{"formula": "MgPbTi2O6", "sg": "I4mm", "xc": "DFT-LDA", "energy of formation [eV/atom]": -2.86}
{"formula": "tetragonal ScCdInC2", "sg": "P-4m2", "xc": "MACE-MPA-0 (machine-learned potential)", "volume [Å³/atom]": 17.5}
{"formula": "tetragonal Zr2SnSiO8(1 0 0) surface", "sg": "I-4m2", "case": "10.2 Å thick", "xc": "HSE06@PBE", "theoretical smallest direct gap [eV]": 4.457}
{"formula": "orthorhombic CdIn(0 1 0) surface", "sg": "Cmmm", "case": "11.8 Å thick", "xc": "DFT (PBEsol)", "remark": "doubtful", "density of states at the Fermi level [states/eV per atom]": 0.494}
{"formula": "rhombohedral mercury selenide (HgSe)", "sg": "R3m", "case": "arsenic substituting for selenium, doped at 1 in 16, biaxially strained by -1.2% in the (111) plane", "xc": "MACE-MPA-0 (machine-learned potential)", "substitution energy [eV]": 0.82}
{"formula": "orthorhombic ZrTiSi4", "sg": "Amm2", "xc": "DFT (PBE)", "energy of formation [eV/atom]": -0.60}
{"formula": "1T-hafnium diselenide", "case": "2D form, 1L", "xc": "PBE+D3(BJ)", "mean distance to the nearest neighbour [Å]": 2.675, "height between the outermost atoms [Å]": 3.173, "lattice constant a [Å]": 3.731}
{"formula": "orthorhombic zinc silicate (Zn2SiO4)", "sg": "Pbam", "case": "(0 1 0) face, 4.7 Å thick", "xc": "DFT (PBEsol)", "ionization energy [eV]": 5.18}
{"formula": "tetragonal NiRu(1 0 1) surface", "sg": "P4/mmm", "case": "4.2 Å thick", "xc": "AM05", "density of states within about 0.2 eV of the Fermi level [states/eV per atom]": 1.481}
{"formula": "orthorhombic Co3Pd(1 0 0) surface", "sg": "Imm2", "case": "7.7 Å thick", "xc": "DFT (PBEsol)", "work function [eV]": 4.49}
{"formula": "PdSb2", "sg": "Pa-3", "xc": "AM05", "density of states within about 0.4 eV of the Fermi level [states/eV per atom]": 0.342}
{"formula": "tetragonal CoNiCu(1 0 0) surface", "sg": "I4mm", "case": "6.2 Å thick", "xc": "DFT (PBEsol)", "net moment [μB/atom]": 0.79}